## zircon dysprosium vanadate(1 1 0), thickness t = 5.0 Å
HSEsol results
CBM depth below vacuum: 4.03 eV

## ZrPd3Ge2 (Pmc21, #26), Bi_{Ge} (next to 8 Pd and 1 Zr), 1 out of 8
r2SCAN results
unit-cell parameter a: 3.757 Å
cell parameter along the b axis: 7.908 Å
lattice parameter c: 6.872 Å
average bond length at the dopant site (9 nearest neighbors): 2.899 Å
change in average atomic volume: 3.285 %

## ordered InCl0.6I0.4 (C2/m, #12)
HSE06 results
unit-cell parameter a: 16.58 Å
cell parameter along the b axis: 4.761 Å
lattice parameter c: 11.84 Å
volumetric mass density: 4.096 g/cc
average nearest-neighbor distance ⟨d_NN⟩: 3.140 Å
conventional unit-cell parameter β: 125.8 deg

## CsCl-type ruthenium monosilicide (Pm-3m, #221), Mn_{Si}, 1 out of 16
r2SCAN results
unit-cell parameter a: 2.918 Å
average bond length at the dopant site (8 nearest neighbors): 2.582 Å
change in average atomic volume: 0.432 %

## Pd7Ni5(1 0 0) (C2/m, #12), thickness t = 10.9 Å
MEAM (force field) results
surface formation energy: 1.67 J/m²

## Mg2Pt9Ag (P4/mmm), Sn substituting for Mg, 1 in 8
r²SCAN+SOC results
remark: doubtful: it includes the strain energy of another functional's geometry
energy of substitution: 1.16 eV

## La3PbC (R-3m), In substituting for Pb, 1 in 7
HSE06 results
DOS within ~0.4 eV of E_F: 0.393 states/eV per atom

## W2S3Te (C2/m), sheet, 4 layers
r²SCAN+SOC results
CBM effective mass: 0.53 m0

## PtCu3 (I4/mmm), Au substituting for Cu (site 2 of 2), 1 in 24
mBEEF results
DOS within ~0.4 eV of E_F: 0.371 states/eV per atom

## UAsTe(1 0 0) (P4/nmm, #129), thickness t = 4.1 Å
PBEsol+SOC results
remark: doubtful
CBM depth below vacuum: 4.92 eV

## Rb2PdH2(0 0 1) (I4/mmm, #139), thickness t = 12.7 Å
optPBE-vdW results
remark: doubtful: it includes the strain energy of another functional's geometry
surface formation energy: 0.18 J/m²

## RhPt3 (R-3m), (10-10) surface, 7.9 Å film
HSE06 results
theoretical E_g: 0.00 eV